First-principles data

According to RPBE, vacancy-mediated diffusion of substitutional Cl paired with a vacancy on the Ir sublattice along the Σ3 (112)[1-10] symmetric tilt boundary of CsCl-type IrAl (remark: not checked against measurements) has a segregation energy relative to the same defect in bulk IrAl (negative = favourable) of -1.44 eV.